DFT results

With PBE, we obtain for In2NTe (space group R-3m, no. 166) a volume of 20.9 A^3/atom.

Calculations on ZrMoCS (space group P3m1) (P3m1 order with 50% unlike pairs) with PET-MAD-S 1.6 (machine-learned potential) yield an E_f of -0.92 eV per atom.

With PBE, we obtain for a two-dimensional (2D) nanosheet of hafnium zirconium tin sulfide HfZrSnS6 (in-plane ε_xx = ε_yy = -1.2%) an average nearest-neighbor distance of 2.558 Å, a vertical height h between the lowest and highest atoms of 2.965 Å, a minimum first-shell distance around Hf of 2.551 Å and a longest Hf bond length in the first coordination shell of 2.551 Å.

Calculations on CdHgMg2Se4 (space group Pmm2) (+1.5% shear strain between [010] and [100]) with PBE yield a calculated band-gap energy of 0.92 eV.

When MgO (Fm-3m) is measured, the longitudinal speed of sound is 9.32 km/s (293 K) and the Debye temperature is 946 K (limit as T approaches 0 K). When MgO (periclase, Fm-3m) is measured, the transverse speed of sound is 5.997 km/s (polycrystal, 298 K, ultrasonic interferometry). With PET-OMat-S (machine-learned potential), we obtain for B3 magnesium monoxide a longitudinal sound speed in the polycrystalline material of 8.212 km/s, an aggregate shear-wave velocity V_S of 4.396 km/s and a Debye temperature from elastic wave velocities of 633.5 K.

With TPSS, we obtain for K3Cl2Br (space group I4/mmm, no. 139) (+1% strain applied along the [110] axis) a calculated band-gap energy of 5.25 eV.

Calculations on RuCoNi2Si8 (space group R3m) (at 6 GPa) with PBEsol yield a D(E) averaged from about 0.4 eV below to about 0.4 eV above E_F of 0.258 states/eV per atom.

With HSEsol, we obtain for GeSi5C5Sn (space group Cm, no. 8) a calculated band-gap energy of 0.36 eV.

Calculations on the tin germanide SnGe (space group P63mc, no. 186) with r2SCAN yield an elastic tensor component C44 of 28.57 GPa.

Calculations on rock salt tin monocarbide with PBE (remark: without LO-TO splitting) yield an ω_max(Γ) of 233 cm⁻¹.

Calculations on the cobalt platinum palladium silicide CoPt4Pd3Si8 (space group Pm, no. 6) (+2.4% strain applied along the [100] axis) with LDA yield a calculated band-gap energy of 0.00 eV.

Calculations on the hafnium vanadium sulfide HfVS4 (space group P-4m2, no. 115) with PBEsol yield a D(E) averaged from about 0.2 eV below to about 0.2 eV above E_F of 0.532 states/eV per atom, a spin polarization near the Fermi level of 87.16 % and a maximum atom-resolved spin moment of 1.243 μB.

With PBEsol, we obtain for Li2H2SeO5 (space group P21, no. 4) (-1.6% strain applied along the [001] axis) a calculated band-gap energy of 4.15 eV.

Calculations on rutile zinc(II) fluoride (space group P42/mnm, no. 136) (+1.5% strain applied along the [001] axis) with r2SCAN yield a m_e* of 0.45 m_0.

With PBE+D3, we obtain for InAlSe3 (space group R32) (remark: doubtful: the gap is so narrow that the bands may be crossed or inverted) a calculated band-gap energy of 0.11 eV.

Calculations on a two-dimensional (2D) nanosheet of copper monoxide (CuO) (constrained to the SnO lattice) with PBEsol (remark: doubtful) yield a vertical height h between the lowest and highest atoms of 0.549 Å.

With LDA, we obtain for GaAlSe3 (space group R32) a wavenumber of the lowest-lying optical phonon at the Brillouin zone centre (negative if imaginary) of 72.21 cm⁻¹.

Calculations on the magnesium zinc oxide Mg5ZnO6 (space group C2/m, no. 12) with PET-MAD-S 1.6 (machine-learned potential) yield a volume of 9.3 A^3/atom.

With LDA, we obtain for Zn4TeSSe2 (space group P3m1, no. 156) ((0001) biaxial strain, ε = +2%) a harmonic mean of the directional hole effective masses of 0.263 m_0, an E_strain of 6.604 meV per atom and an average in-plane stress (tensile positive) of 2.593 GPa.

With PBE, we obtain for the hafnium titanium sulfide HfTiS4 (space group Cmmm, no. 65) an E_f of -1.31 eV per atom.

With r2SCAN, we obtain for marcasite-type ruthenium diantimonide (space group Pnnm, no. 58) ((001) biaxial strain, ε = -1%) a longest Ru bond length in the first coordination shell of 2.649 Å and an ε_⊥ (normal to the (001) plane) of 0.576 %.

Calculations on the zirconium niobium carbide ZrNbC2 (space group R-3m, no. 166) with r²SCAN+rVV10 yield a D(E) averaged from about 0.2 eV below to about 0.2 eV above E_F of 0.298 states/eV per atom and an average v_F of 6.741 10⁵ m/s.

Calculations on B4N3P (space group R-3m, no. 166) ([1-100]–[11-20] shear strain: +1.5%) with r²SCAN+D3(BJ) yield an average nearest-neighbor distance of 1.505 Å, a minimum first-shell distance around B of 1.449 Å and a longest B bond length in the first coordination shell of 1.492 Å.

Calculations on GaAl3PSbAs2 (space group Amm2, no. 38) ((001) biaxial strain, ε = +3.6%) with HSE06@PBE yield a calculated smallest direct gap of 1.092 eV.